DFT results

| Crystal | Symmetry | Case | Method | E_vac − E_VBM [eV] |
|---|---|---|---|---|
| Ba2BiTaO6 | R-3 | (11-20) surface | r2SCAN meta-GGA | 5.64 |
| BeCu₂SiTe₄ | No. 7 | (010) facet | r²SCAN+rVV10 | 4.89 |
| AlSr₃NaAs₂Se₂ | No. 10 | (113) facet | r²SCAN+rVV10 | 3.82 |
| TaCoCa₂O₆ | No. 14 | (113̄) facet, NM calculation | r2SCAN meta-GGA | 5.49 |
| Pa₂Cr₂O₁₁ | No. 166 | (0001) facet, NM calculation | r2SCAN meta-GGA | 8.62 |
| TaHf₅Tl₂Sb₃S₁₈ | No. 150 | (0001) facet | r2SCAN meta-GGA | 5.06 |
| Ge2ON2 | Imm2 | (010) surface | r²SCAN+rVV10 | 6.90 |
| K2TiS3 | Cmcm | (201) surface | r²SCAN+rVV10 | 4.78 |
| AlAuS₂ | No. 194 | (112̄0) facet | r2SCAN meta-GGA | 6.19 |
| TlCuSc2SeS3 | P2/m | (001) surface | r²SCAN+rVV10 | 4.04 |
| cubic perovskite NbRbO₃ | - | (211) facet | r²SCAN+rVV10 | 6.16 |
| MgS₂ | No. 205 | (100) facet | r2SCAN meta-GGA | 5.83 |
| Cd₃Sb₂O₆ | No. 55 | (110) facet | r2SCAN meta-GGA | 5.90 |
| YNaS₂ | No. 166 | (101̄4) facet | r²SCAN+rVV10 | 5.42 |
| YGeBO₅ | No. 15 | (100) facet | r2SCAN meta-GGA | 6.48 |
| Al5P3Te3 | Cc | (010) surface | r2SCAN meta-GGA | 4.87 |
| V₃KS₆ | No. 189 | (0001) facet | r2SCAN meta-GGA | 2.05 |
| Ca₂BaO₃ | No. 164 | (011̄2) facet | r2SCAN meta-GGA | 3.72 |
| Hf₂CdMgN₄ | No. 13 | (121) facet | r2SCAN meta-GGA | 4.35 |
| CsCrGeSeS3 | R-3 | (0001) surface | r2SCAN meta-GGA | 4.41 |
| PbCs₂S₃ | No. 12 | (010) facet | r2SCAN meta-GGA | 5.33 |
| BSCl | No. 164 | (0001) facet | r²SCAN+rVV10 | 6.02 |
| In3TaO7 | C2221 | (011) surface | r2SCAN meta-GGA | 7.02 |
| ZrSF₂ | No. 51 | (101) facet | r2SCAN meta-GGA | 6.51 |
| PdZn₁₇HgTe₁₈ | No. 31 | (010) facet | r2SCAN meta-GGA | 4.89 |
| ScYS₃ | No. 62 | (121) facet | r2SCAN meta-GGA | 6.17 |
| Bi₂S₃ | No. 166 | (0001) facet | r²SCAN+rVV10 | 6.39 |
| NaLaTiO4 | P4/nmm | (001) surface | r2SCAN meta-GGA | 5.15 |
| Zr₂CaLi₂N₄ | No. 166 | (0001) facet | r2SCAN meta-GGA | 2.35 |
| In₂Si₂O₇ | No. 12 | (110) facet | r2SCAN meta-GGA | 7.58 |
| MgB₂N₂ | No. 166 | (101̄4) facet | r2SCAN meta-GGA | 2.30 |
| WCsS₃ | No. 12 | (001) facet | r²SCAN+rVV10 | 4.81 |